[optB88-vdW//rev-vdW-DF2] reaction Ti(N(CH3)2)Cl* → TiCl* + N(CH3)2* on Si-terminated C54-TiSi2(111) (remark: the same calculation in rev-vdW-DF2 missed its lab check): transition-state energy relative to the adsorbed reactant = 0.14 eV
[RPBE//rev-vdW-DF2] cyclo[C(CH2CH3)(O)CHCHCHCHCH]_ads → cyclo[C(CH2CH3)(O)CHCCHCHCH]_ads + H_ads at the ruthenium (0001) surface: transition-state energy relative to the adsorbed reactant = 0.91 eV
[optB88-vdW//rev-vdW-DF2] dissociation of adsorbed MoOF into adsorbed MoO and F on Mo(321) (remark: the same calculation in rev-vdW-DF2 missed its lab check): transition-state energy relative to the adsorbed reactant = 0.44 eV
[r2SCAN+rVV10//rev-vdW-DF2] the reaction Rh(hfac)* → Rh* + hfac* on Rh(111), hfac: hexafluoroacetylacetonate (remark: the same calculation in rev-vdW-DF2 missed its lab check; the slab's lower magnetic state isn't used): transition-state energy relative to the adsorbed reactant = 0.32 eV
[rev-vdW-DF2] reaction Ni(CO)4* → Ni(CO)3* + CO* on Al/Ni-terminated NiAl(110) precovered with 6.4 CO per nm², surface cell area 0.94 nm² (remark: this method missed its lab check on clean surfaces' barriers): transition-state energy relative to the adsorbed reactant = 0.38 eV
[optB88-vdW//rev-vdW-DF2] the reaction star-C4* → CCC* + C* on Al/Sc-terminated Al3Sc(111), star-C4: three bare carbon atoms around a fourth (remark: the same calculation in rev-vdW-DF2 missed its lab check): transition-state energy relative to the adsorbed reactant = 1.83 eV
[RPBE//rev-vdW-DF2] elementary step *Al(acac) → *Al + *acac over Cu(111), acac: acetylacetonate: transition-state energy relative to the adsorbed reactant = 2.90 eV
[r2SCAN+rVV10//rev-vdW-DF2] dissociation of adsorbed BH2Cl into adsorbed BHCl and H on Ir(111) (remark: the same calculation in rev-vdW-DF2 missed its lab check; only an estimate, as no saddle converged): transition-state energy relative to the adsorbed reactant = 0.22 eV, E_a,app (from the gas-phase reactant) = -2.21 eV
[optB88-vdW//rev-vdW-DF2] the reaction SiHBr2* → SiBr2* + H* on Si-terminated tetragonal MoSi2(112) (remark: the same calculation in rev-vdW-DF2 missed its lab check): transition-state energy relative to the adsorbed reactant = 0.63 eV
[r2SCAN+rVV10//rev-vdW-DF2] RhSi(011) surface reaction cyclo[CH(SiI2)CHCHCHCH]* → cyclo[CH(SiI)CHCHCHCH]* + I* (MnP-type phase, silicon termination, unit cell with b < a < c) (remark: the same calculation in rev-vdW-DF2 missed its lab check): transition-state energy relative to the adsorbed reactant = 0.27 eV
[optB88-vdW//rev-vdW-DF2] the reaction Ti(N(CH3)2)(NH)* → Ti(N(CH3)2)* + NH* on N/Ti-terminated TiN(100) (remark: the same calculation in rev-vdW-DF2 missed its lab check; the saddle has no imaginary mode on a rigid slab): transition-state energy relative to the adsorbed reactant = 2.62 eV
[optB88-vdW//rev-vdW-DF2] reaction cyclo[C(CHCH2)CCHCHCH]* → cyclo[C(CH)CCHCHCH]* + CH2* on Si-terminated IrSi(011) (axes b < a < c) (remark: the same calculation in rev-vdW-DF2 missed its lab check): transition-state energy relative to the adsorbed reactant = 1.35 eV